DFT results

NNbTa (space group P3m1, #156); r²SCAN+SOC; near-Fermi-level density of states (DOS, window half-width ≈ 0.4 eV) 0.404 states/eV per atom